formula	space group	system	theory	result
corundum-type Mg₄Ta₂O₉	P3̄c1, no. 165	-	HSE06 hybrid DFT	κ_L along the highest-κ_L direction (BTE, HSE06, 300 K) 7.85 W/m·K
AgHg₂InS₄	I4̄2m, no. 121	temperature: 300	HSE06 hybrid DFT	κ_L along the highest-κ_L direction (BTE, HSE06, 300 K) 1.07 W/m·K; isotropic average of κ_l at room temperature in the absence of isotopic disorder (HSE06 Boltzmann transport calculation) 1.06 W/m·K; fractional four-phonon scattering rate Γ_4/Γ_tot of heat-carrying phonons at room temperature from the HSE06 Boltzmann transport equation (BTE) 36.9 %; phonon mean free path at 50% cumulative lattice thermal conductivity at room temperature (BTE, HSE06) 39.9 nm; HSE06 lattice thermal conductivity in the a direction at room temperature from the phonon BTE 1.07 W/m·K; b-axis lattice thermal conductivity at room temperature (HSE06, phonon BTE) 1.07 W/m·K
Mg₂Ga₂S₅	P3̄m1, no. 164	temperature: 300	HSE06+D3	κ_L along the highest-κ_L direction (BTE, HSE06, 300 K) 16.20 W/m·K; isotropic average of κ_l at room temperature in the absence of isotopic disorder (HSE06 Boltzmann transport calculation) 11.89 W/m·K; fractional four-phonon scattering rate Γ_4/Γ_tot of heat-carrying phonons at room temperature from the HSE06 Boltzmann transport equation (BTE) 7.3 %; phonon mean free path at 50% cumulative lattice thermal conductivity at room temperature (BTE, HSE06) 48.5 nm; HSE06 lattice thermal conductivity in the a direction at room temperature from the phonon BTE 16.20 W/m·K; b-axis lattice thermal conductivity at room temperature (HSE06, phonon BTE) 16.20 W/m·K
Ge₃As₂P	C2/m, no. 12	temperature: 300	HSE06+D3	κ_L along the highest-κ_L direction (BTE, HSE06, 300 K) 28.41 W/m·K; isotropic average of κ_l at room temperature in the absence of isotopic disorder (HSE06 Boltzmann transport calculation) 16.44 W/m·K; fractional four-phonon scattering rate Γ_4/Γ_tot of heat-carrying phonons at room temperature from the HSE06 Boltzmann transport equation (BTE) 5.0 %; phonon mean free path at 50% cumulative lattice thermal conductivity at room temperature (BTE, HSE06) 79.1 nm; HSE06 lattice thermal conductivity in the a direction at room temperature from the phonon BTE 7.16 W/m·K; b-axis lattice thermal conductivity at room temperature (HSE06, phonon BTE) 28.41 W/m·K
wurtzite MgSe	-	temperature: 300	HSE06 hybrid DFT	κ_L along the highest-κ_L direction (BTE, HSE06, 300 K) 26.23 W/m·K; isotropic average of κ_l at room temperature in the absence of isotopic disorder (HSE06 Boltzmann transport calculation) 25.73 W/m·K; fractional four-phonon scattering rate Γ_4/Γ_tot of heat-carrying phonons at room temperature from the HSE06 Boltzmann transport equation (BTE) 18.0 %; phonon mean free path at 50% cumulative lattice thermal conductivity at room temperature (BTE, HSE06) 85.5 nm; HSE06 lattice thermal conductivity in the a direction at room temperature from the phonon BTE 22.18 W/m·K; b-axis lattice thermal conductivity at room temperature (HSE06, phonon BTE) 22.18 W/m·K
Y₃GaO₆	Cmc2₁, no. 36	-	HSE06 hybrid DFT	κ_L along the highest-κ_L direction (BTE, HSE06, 300 K) 6.22 W/m·K
Sr₂SeS	R3̄m, no. 166	temperature: 300	HSE06 hybrid DFT	κ_L along the highest-κ_L direction (BTE, HSE06, 300 K) 6.39 W/m·K; isotropic average of κ_l at room temperature in the absence of isotopic disorder (HSE06 Boltzmann transport calculation) 6.37 W/m·K; fractional four-phonon scattering rate Γ_4/Γ_tot of heat-carrying phonons at room temperature from the HSE06 Boltzmann transport equation (BTE) 10.1 %; phonon mean free path at 50% cumulative lattice thermal conductivity at room temperature (BTE, HSE06) 29.5 nm; HSE06 lattice thermal conductivity in the a direction at room temperature from the phonon BTE 6.21 W/m·K; b-axis lattice thermal conductivity at room temperature (HSE06, phonon BTE) 6.21 W/m·K
SrMg₂Bi₂	P3̄m1, no. 164	temperature: 300	HSE06 hybrid DFT	κ_L along the highest-κ_L direction (BTE, HSE06, 300 K) 4.72 W/m·K; isotropic average of κ_l at room temperature in the absence of isotopic disorder (HSE06 Boltzmann transport calculation) 4.69 W/m·K; fractional four-phonon scattering rate Γ_4/Γ_tot of heat-carrying phonons at room temperature from the HSE06 Boltzmann transport equation (BTE) 12.7 %; phonon mean free path at 50% cumulative lattice thermal conductivity at room temperature (BTE, HSE06) 33.6 nm; HSE06 lattice thermal conductivity in the a direction at room temperature from the phonon BTE 4.72 W/m·K; b-axis lattice thermal conductivity at room temperature (HSE06, phonon BTE) 4.72 W/m·K